{"compound": "(11-20)-oriented rhombohedral Sr3As2S6 surface", "space_group": "R3c, rhombohedral", "system": "against: CdTe", "method": "band alignment in G0W0 (on r2SCAN's bands)", "G0W0 ionization potential [eV]": 6.19, "depth of the G0W0 quasiparticle conduction band edge below the vacuum level [eV]": 2.85, "ΔE_c relative to CdTe (G0W0, most stable surface) [eV]": 1.63, "VBO for holes coming from CdTe (G₀W₀, most stable face) [eV]": -0.10, "G0W0 limiting barrier height from CdTe [eV]": -0.10}
{"compound": "trigonal (CH4)2(S6)", "space_group": "P-3, trigonal", "method": "DFT-HSE06", "theoretical band gap E_g [eV]": 3.26}
{"compound": "Na2Ti4O9", "space_group": "P-3c1", "method": "DFT-r2SCAN", "average volume per atom [Å³/atom]": 11.4}
{"compound": "Sn(SO4)F2", "space_group": "P21/c", "method": "DFT-r2SCAN", "bulk modulus K [GPa]": 39}
{"compound": "tetragonal Zn3Li4S5", "space_group": "I-4m2, tetragonal", "system": "P on the S site", "method": "the study of a defect (r2SCAN, against HSE06's band edges)", "acceptor-related emission peak energy [eV]": 2.06, "defect formation energy (DFE) with E_F at the center of the band gap, under defect-favoring growth conditions [eV]": 0.59}
{"compound": "orthorhombic AlSi4C4N", "space_group": "Pmn21, orthorhombic", "method": "DFT-r2SCAN", "theoretical band gap E_g [eV]": 1.74}
{"compound": "hexagonal Ru3W", "space_group": "P63/mmc, hexagonal", "method": "DFT-r2SCAN", "bulk modulus K [GPa]": 335}
{"compound": "(010)-oriented orthorhombic BeNi surface", "space_group": "Cmcm, orthorhombic", "system": "sites: 2", "method": "RPA, on RPBE's structures", "ΔE_H* (RPA) [eV]": -0.56, "CO adsorption energy (RPA) [eV]": -0.82, "RPA adsorption energy of H relative to that of CO [eV]": 0.25}
{"compound": "orthorhombic Al5Hg2Zr", "space_group": "Pmma, orthorhombic", "method": "DFT-r2SCAN", "E_f [eV per atom]": -0.15}
{"compound": "Li2ZnSnS4", "space_group": "Pmn21", "method": "r2SCAN+rVV10", "bulk modulus K [GPa]": 45}
{"compound": "trigonal Ge3Te2Se", "space_group": "P-3m1, trigonal", "method": "r2SCAN+rVV10", "shear modulus μ [GPa]": 49, "Young's modulus of elasticity [GPa]": 115}
{"compound": "(10-12)-oriented trigonal Ta2Ni2Mg2O9 surface", "space_group": "P-3c1, trigonal", "method": "r2SCAN+U", "E_vac − E_VBM [eV]": 6.66}
{"compound": "triclinic Li2H4TeO6", "space_group": "P1, triclinic", "method": "r2SCAN+rVV10", "shear modulus μ [GPa]": 32, "Young's modulus of elasticity [GPa]": 81}
{"compound": "tetragonal BeAg2SiTe4", "space_group": "I-4, tetragonal", "method": "DFT-HSE06", "theoretical E_g^dir [eV]": 1.82}
{"compound": "Ca2YTh3Sb6", "space_group": "C2/m", "method": "DFT-r2SCAN", "average volume per atom [Å³/atom]": 32.2}
{"compound": "tetragonal Lu2OCl4", "space_group": "P42/n, tetragonal", "method": "an estimate of Ce³⁺'s light (r2SCAN+U ΔSCF and a learned potential's force constants)", "Ce(III) luminescence Stokes shift (est.) [eV]": 0.17, "estimated spectral width of each of the two luminescence bands of trivalent cerium at 300 K [meV]": 161}
{"compound": "tetragonal Sn4PbO10", "space_group": "P42/mnm, tetragonal", "method": "r2SCAN+rVV10", "theoretical band gap E_g [eV]": 1.06}
{"compound": "monoclinic Zr3MgCeN6", "space_group": "P21/m, monoclinic", "method": "r2SCAN, quasi-harmonic to first order", "r2SCAN-calculated average linear thermal expansivity at T = 300 K [×10⁻⁶ K⁻¹]": 8.7, "r²SCAN mean coefficient of linear thermal expansion (CLTE) between 300 and 1000 K [×10⁻⁶ K⁻¹]": 9.8, "average Grüneisen parameter at 300 K (r2SCAN)": 2.00, "(∂P/∂T)_V at 300 K (r2SCAN) [MPa/K]": 5.16}
{"compound": "monoclinic Hf2Sc6Mg3Te16", "space_group": "C2/m, monoclinic", "method": "DFT-HSE06", "theoretical band gap E_g [eV]": 0.98}
{"compound": "tetragonal InTa16Se7", "space_group": "P4mm, tetragonal", "method": "r2SCAN+rVV10", "shear modulus μ [GPa]": 61, "Young's modulus of elasticity [GPa]": 153}
{"compound": "Cr4ZrN5", "space_group": "C2/m", "system": "(201) surface", "method": "DFT-r2SCAN", "E_vac − E_F [eV]": 3.61}
{"compound": "(113)-oriented tetragonal AlRu4Ti2Si surface", "space_group": "P4/mmm, tetragonal", "method": "DFT-r2SCAN", "E_vac − E_F [eV]": 4.20}
{"compound": "Sr12Mg2ZrAs8Te4", "space_group": "P2", "method": "HSEsol", "net spin moment [μB per atom]": 0.00}
{"compound": "tetragonal In2Ag2Te3Se", "space_group": "P-4, tetragonal", "system": "no spin", "method": "r2SCAN+rVV10", "average volume per atom [Å³/atom]": 31.9}